Computed values

L11 NiCu [R3̄m], (101̄0) slab, film 3.6 angstroms in thickness
functional: DFT (PBEsol)
specific surface energy: 2.3 J/m2

Ag1 Ga1 O2 [P3m1], (112̄0) slab, film 4.6 angstroms in thickness
functional: DFT-LDA
specific surface energy: 0.5 J/m2

Co1 Ni2 Si6 [I4/mmm], (100) slab, film 3.8 angstroms in thickness
functional: r2SCAN meta-GGA
remark: doubtful: it includes the strain energy of another functional's geometry
specific surface energy: 1.6 J/m2

ordered Mg₀.₅Zn₀.₅O [R3̄m], (101̄0) slab, film 3.5 angstroms in thickness
functional: MACE-MPA-0+D3(BJ) (machine-learned potential)
specific surface energy: 1.8 J/m2

Cr2 Mo1 Si6 [C222], (001) slab, film 19.3 angstroms in thickness
functional: DFT (PBEsol)
remark: doubtful: it includes the strain energy of another functional's geometry
specific surface energy: 2.2 J/m2

wurtzite MgO [P6₃mc], (112̄0) slab, film 13.2 angstroms in thickness
functional: rigid-ion Morse (force field)
specific surface energy: 1.3 J/m2
measured: MgO (Fm-3m): mean surface energy 1 J/m² (298 K)

Ni1 Si1 [Pmmn], (010) slab, film 9.8 angstroms in thickness
functional: DFT-LDA
remark: doubtful: it includes the strain energy of another functional's geometry
specific surface energy: 2.2 J/m2

HgCd2ZnO4 [P3m1], (11-20) surface, 3.5 Å film
functional: r2SCAN meta-GGA
remark: doubtful: it includes the strain energy of another functional's geometry
specific surface energy: 0.4 J/m2

C49-TiSi₂, (001) slab, film 7.1 angstroms in thickness
functional: DFT (PBEsol)
specific surface energy: 1.9 J/m2

rock-salt InN [Fm-3m], (110) surface, 6.6 Å film
functional: PBE+D3
remark: doubtful: it includes the strain energy of another functional's geometry
specific surface energy: 1.8 J/m2

ordered Cd₀.₅Hg₀.₅Se [P3m1], (112̄0) slab, film 6.5 angstroms in thickness
functional: PET-OMat-S (machine-learned potential)
specific surface energy: 0.2 J/m2

Ir1 Ru1 [P4/mmm], (110) slab, film 9.6 angstroms in thickness
functional: SevenNet-l3i5 (machine-learned potential)
specific surface energy: 2.8 J/m2